{"compound": "GaAl7N8", "space_group": "Cm", "system": "Au on Al's site, an ordered alloy, on the 2a site with 4 N neighbours at a mean 1.90 Å, with the pure elements as reservoirs", "method": "r2SCAN with HSE06 band edges", "remark": "not checked against measurements", "formation energy with the Fermi level at midgap [eV]": 8.09, "energetically most favorable charge state, Fermi level halfway between VBM and CBM [e]": -1}
{"compound": "GaN (P63mc) at a doping level of 2.7×10²¹ cm⁻³ (6.25% substitution of Ga by Hf)", "system": "neutral dopants in a periodic supercell, undoped r2SCAN lattice parameters, without SOC", "method": "r2SCAN meta-GGA", "remark": "the same calculation in HSE06 missed its lab check; the Fermi level is uncertain", "E_F − E_VBM [eV]": 4.174, "increase in the optical absorption threshold energy [eV]": 2.172}
{"compound": "shorted capacitor of tetragonal (P42/nmc) Hf0.5Zr0.5O2 (100) between RuAl(110) electrodes", "system": "8 cation planes thick, ordered alloy, clamped to the polar phase's lattice, pseudocubic indices, fourfold axis in the plane along the polar phase's long axis, CsCl-type RuAl strained to fit the film, abrupt single-domain model", "method": "r2SCAN+rVV10", "remark": "not checked against measurements", "electrode ε_2 (lower principal value, matched to film, tensile +) [%]": 1.6, "electrode ε_1 (higher principal value, matched to film, tensile +) [%]": 3.4}
{"compound": "bond scission in Ta(CH3O)4(NH3)* to give Ta(CH3O)4* and NH3* on the N-terminated ε-TaN(10-11) slab", "method": "rev-vdW-DF2", "TS Ta···N distance (bond cleavage) [Å]": 3.16, "ν_imag of the transition state (magnitude, slab frozen) [cm^-1]": 123, "net QTAIM charge on the adsorbate in the transition state [e]": -0.39, "ZPE correction to E_a,fwd [eV]": -0.09}
{"compound": "MgAl2O4 spinel", "system": "Pt incorporated on the Mg sublattice", "method": "r2SCAN meta-GGA", "QTAIM charge of the Pt atom with the defect in the +3 charge state [e]": 1.72, "QTAIM charge of the Pt atom with the defect in the +2 charge state [e]": 1.45, "QTAIM charge of the Pt atom with the defect in the +1 charge state [e]": 1.24, "QTAIM charge of the Pt atom with the defect in the 0 charge state [e]": 0.89, "QTAIM charge of the Pt atom with the defect in the -1 charge state [e]": 0.36, "QTAIM charge of the Pt atom with the defect in the -2 charge state [e]": -0.32}
{"compound": "pristine rutile SnO2(110)", "system": "reaction Sn(dmae)* + Hdmae(g) → Sn(dmae)2* + H* (on O) (dmae = 2-dimethylaminoethoxide) at a top Sn atom (originally bonded to 5 O), periodic surface cell, 1.29 nm² in area", "method": "r2SCAN+rVV10", "remark": "not checked against measurements; a state may be metastable; crowded by its periodic images; sensitive to the slab's thickness", "reaction energy of the ligand's uptake [eV]": -0.55}
{"compound": "clean Ru(10-10) surface after uptake of 4.4 Cl atoms/nm²", "system": "removal of one surface atom as Ru(g), periodic surface cell, 0.92 nm² in area", "method": "RPBE//r2SCAN+rVV10", "remark": "not checked against measurements; an upper bound; its electronic state is in doubt; r2SCAN+rVV10's magnetism here may be an artefact", "ΔE_removal at the most favorable site found, with any ligands drawn from the surface [eV]": 7.00}
{"compound": "ordered GeSe0.25S0.75", "space_group": "P-1", "system": "interstitial Al atom, ordered alloy, under the most favorable growth conditions for the defect, Δμ_Al = -2.25 eV relative to the elemental phase", "method": "r2SCAN+rVV10 with HSE06 band edges + a hydrogenic model with r2SCAN's band mass", "remark": "a lower state may be missing; not checked against measurements", "defect formation energy at the valence band maximum (q = 0) [eV]": 3.60}
{"compound": "pristine (100) facet of Cu", "system": "ordered monolayer of the phosphonic acid C11H23O3P (R-PO(OH)2 → RPO3H* + ½ H2, R = undec-10-enyl), 2-molecule cell, 4.51 molecules/nm²", "method": "r2SCAN+rVV10 on rev-vdW-DF2 geometries", "remark": "this kind of calculation missed its lab check; such changes were mostly too negative", "ΔΦ [eV]": -0.59}
{"compound": "decomposition of SiHCl3* to SiCl3* + H* over Co/Si-terminated CoSi(100) in the presence of preadsorbed atomic chlorine (8.5 atoms/nm²)", "system": "slab area 1.17 × 10⁻¹⁴ cm² per cell", "method": "rev-vdW-DF2", "remark": "the layer rearranges into a higher form than its reference, and a lower one may exist", "TS Si···H distance (bond cleavage) [Å]": 2.46, "ν_imag of the transition state (magnitude, slab frozen) [cm^-1]": 415, "net QTAIM charge on the adsorbate in the transition state [e]": -0.26, "ZPE correction to E_a,fwd [eV]": -0.10}
{"compound": "the aqueous conversion of [Co(C3H4N2)(H2O)5]³⁺ (octahedral, singlet, ligand bound by 1 ring N, protonated at ring N) to [Co(C3H4N2)(H2O)5]³⁺ (octahedral, quintet, ligand bound by 1 ring N, protonated at ring N)", "system": "ligand, in any protonation state: imidazole", "method": "ωB97M-V/SMD//B3LYP-D4 with 12 explicit outer waters and a learned potential's vibrations", "remark": "not checked against measurements; unsure by about 10 kJ/mol; a species may have a lower form", "standard Gibbs energy change (ΔG°, 25 °C) [kJ/mol]": 62.0}
{"compound": "reaction C2H2* → 2 CH* on Al-terminated θ-CuAl2(001) precovered with 5.5 N per nm²", "system": "slab area 1.46 × 10⁻¹⁴ cm² per cell", "method": "rev-vdW-DF2", "remark": "this method missed its lab check on clean surfaces' barriers; the surface itself rearranges; the barrier may be too high, as the path starts above the reactants' lowest state; the layer rearranges into a higher form than its reference, and a lower one may exist", "reverse reaction barrier with respect to separately adsorbed products [eV]": 2.26}